First-principles data

InGa₇P₈ [R3m], substitutional nitrogen on the phosphorus site (site 8 of 8), 1 out of 24
functional: sX-LDA
theoretical maximum gap around the Fermi energy: 0.601 eV
theoretical highest occupied to lowest unoccupied eigenvalue gap: 0.601 eV

RbCaCl3 [R3c], (11-20) surface, 3.8 Å film
functional: BEEF-vdW
remark: doubtful: it includes the strain energy of another functional's geometry
specific surface energy: 0.32 J m⁻²

Cs2SnBr2I2 [I4/mmm]
functional: r2SCAN
atomic volume: 46.7 Å3/atom

NaO₄I(001) surface [C2/c], 8.8 Å slab
functional: r2SCAN
ionization potential: 8.71 eV

Nb2VWC3 [R3m], (11-20) surface, 7.7 Å film
functional: PET-MAD-S 1.6 (machine-learned potential)
specific surface energy: 3.02 J m⁻²

Nb₂Rh₂InSb [I4̄2d], neutral niobium vacancy, vs. pure elements, 24 atoms/cell
functional: PET-OMat-S (machine-learned potential)
formation energy: 2.39 eV

PtAu₂ [I4/mmm], neutral interstitial platinum, 27-atom supercell
functional: HISS
remark: doubtful
D(E) averaged from about 0.4 eV below to about 0.4 eV above EF: 0.357 states/eV per atom

ReTe2 [P-1], sheet, 1 layer
functional: rVV10
harmonic average of the effective mass of holes over crystal directions: 1.022 mₑ